DFT results

When NiMo3B3 (No. 63) is calculated with a sum over the Fermi surface (r2SCAN on LDA's structure, without spin-orbit coupling), the mean plasma frequency is 3.88 eV, the lowest plasma frequency of any direction is 3.59 eV, the highest plasma frequency of any direction is 4.05 eV, the root-mean-square Fermi velocity is 4.10 10⁵ m/s, the resistivity times mean free path is 14.6 10⁻¹⁶ Ω m² and the resistivity times mean free path, along the best axis is 13.5 10⁻¹⁶ Ω m². We ran r2SCAN+rVV10, from the Fermi surface on Ga2Rh3La (No. 191) and found that its mean plasma frequency is 5.42 eV. When RhRuMnMo (No. 99) is calculated with r2SCAN, from the Fermi surface, the mean plasma frequency is 5.16 eV. When KNiAs (P4/nmm) is calculated with r2SCAN+rVV10, from the Fermi surface, the mean plasma frequency is 3.95 eV. We ran PBEsol, from the Fermi surface on Bi2CuAc (No. 129) and found that its mean plasma frequency is 4.97 eV. When In5Sn3 (Cmcm) is calculated with r2SCAN, from the Fermi surface, the mean plasma frequency is 3.83 eV. When BeTiSi (No. 194) is calculated with r2SCAN, from the Fermi surface, the mean plasma frequency is 3.33 eV. We ran r2SCAN+rVV10, from the Fermi surface on ReWTe2 (No. 115) and found that its mean plasma frequency is 3.03 eV. When Fe3V3H (No. 123) is calculated with r2SCAN, from the Fermi surface, the mean plasma frequency is 3.64 eV. When Ba2IrB (Cmce) is calculated with r2SCAN, from the Fermi surface, the mean plasma frequency is 1.92 eV. When NiFeMn2 (No. 99) is calculated with r2SCAN, from the Fermi surface, the mean plasma frequency is 3.06 eV. When TlBa5Ge2 (No. 140) is calculated with r2SCAN, from the Fermi surface, the mean plasma frequency is 1.23 eV.